scalar-relativistic PBE0 run on pair of neutral H and Rb atoms in vacuum, lowest-energy state found, separate α and β spatial orbitals (remark: unlike r2SCAN's) finished: number of unpaired electrons (nα − nβ) at r = 0.7 Å = 0.00
HSE run on 4H-SiC in P63mc, Cl on C's site, on the hexagonal site of C, net spin 1 μB at charge 0 and 0 μB at charge -1 (remark: such energies were too low in their lab check) finished: vertical electron photoionization energy of the defect in charge state -1 = 0.88 eV, vertical emission energy for radiative hole capture at charge state -1 = 2.26 eV
PBE0-D3(BJ)/SMD//B3LYP-D4 with no outer waters run on aqueous conversion of [Hg(C3H4N2)(H2O)5]²⁺ (distorted octahedral, singlet, ligand bound by 1 ring N, protonated at ring N) to [Hg(C3H4N2)(H2O)3]²⁺ (seesaw, singlet, ligand bound by 1 ring N, protonated at ring N), balanced by liquid water; ligand, in any protonation state: pyrazole (remark: not checked against measurements) finished: standard Gibbs energy change at 25 °C = -2.9 kJ/mol
HSE run on alpha-quartz SiO₂ in P3₂21, arsenic replacing silicon next to nitrogen replacing oxygen (As_Si–N_O), charge -1, spin 1/2, about C1 symmetry, nucleus: Si with 4 O at 1.61 to 1.62 Å, 3.14 Å from the atom with the most spin (remark: this charge is never the stable one; the isotropic part lacks core polarization) finished: ²⁹Si A-tensor principal component of least magnitude = -22.8 MHz, ²⁹Si A-tensor principal component of second-largest magnitude = -22.9 MHz, ²⁹Si principal hyperfine coupling constant of largest magnitude = -26.9 MHz